Within PBEsol, Co4Pd5PtNi2 (P1) is found to have a computed E_g of 0.00 eV.